{"compound": "Sc8Ru2In intermetallic", "space_group": "No. 44", "method": "r²SCAN", "average net Bader charge per Sc atom [e]": 1.27, "average net Bader charge per Ru atom [e]": -3.75, "average net Bader charge per In atom [e]": -2.66}
{"compound": "cesium americium oxide Cs4AmO4", "space_group": "No. 12", "method": "r²SCAN", "average net Bader charge per Cs atom [e]": 0.76, "average net Bader charge per Am atom [e]": 2.23, "average net Bader charge per O atom [e]": -1.31}
{"compound": "rubidium lanthanum neptunium telluride Rb3La2NpTe6", "space_group": "No. 12", "method": "r2SCAN+rVV10", "average net Bader charge per Rb atom [e]": 0.78, "average net Bader charge per La atom [e]": 1.76, "average net Bader charge per Np atom [e]": 1.70, "average net Bader charge per Te atom [e]": -1.26}
{"compound": "hafnium palladium phosphide HfPd7P2", "space_group": "No. 139", "method": "r²SCAN", "average net Bader charge per Hf atom [e]": 1.88, "average net Bader charge per Pd atom [e]": -0.26, "average net Bader charge per P atom [e]": -0.04}
{"compound": "lanthanum zinc gallium germanide LaZn2GaGe", "space_group": "No. 129", "method": "r²SCAN", "average net Bader charge per La atom [e]": 1.49, "average net Bader charge per Zn atom [e]": -0.07, "average net Bader charge per Ga atom [e]": -0.38, "average net Bader charge per Ge atom [e]": -0.97}
{"compound": "CsNaHfS3", "space_group": "Cmcm", "method": "r2SCAN+rVV10", "average net Bader charge per Cs atom [e]": 0.82, "average net Bader charge per Na atom [e]": 0.86, "average net Bader charge per Hf atom [e]": 2.18, "average net Bader charge per S atom [e]": -1.28}
{"compound": "Sc8Ag2Zn intermetallic", "space_group": "No. 12", "method": "r²SCAN", "average net Bader charge per Sc atom [e]": 1.17, "average net Bader charge per Ag atom [e]": -3.09, "average net Bader charge per Zn atom [e]": -3.20}
{"compound": "V4Mo3Rh intermetallic", "space_group": "No. 47", "method": "r²SCAN", "average net Bader charge per V atom [e]": 0.78, "average net Bader charge per Mo atom [e]": -0.59, "average net Bader charge per Rh atom [e]": -1.35}
{"compound": "Ti4TaNi5Sn5 intermetallic", "space_group": "No. 160", "method": "r²SCAN", "average net Bader charge per Ti atom [e]": 1.39, "average net Bader charge per Ta atom [e]": 1.21, "average net Bader charge per Ni atom [e]": -1.13, "average net Bader charge per Sn atom [e]": -0.22}
{"compound": "lithium gallium fluoride Li4GaF7", "space_group": "No. 216", "method": "r²SCAN", "average net Bader charge per Li atom [e]": 0.91, "average net Bader charge per Ga atom [e]": 2.21, "average net Bader charge per F atom [e]": -0.83}
{"compound": "La2MgAu4Si3", "space_group": "P-4m2", "method": "r²SCAN", "average net Bader charge per La atom [e]": 1.62, "average net Bader charge per Mg atom [e]": 1.56, "average net Bader charge per Au atom [e]": -1.33, "average net Bader charge per Si atom [e]": 0.17}
{"compound": "Ti3TaZn intermetallic", "space_group": "No. 12", "method": "r²SCAN", "average net Bader charge per Ti atom [e]": 0.77, "average net Bader charge per Ta atom [e]": -1.17, "average net Bader charge per Zn atom [e]": -1.14}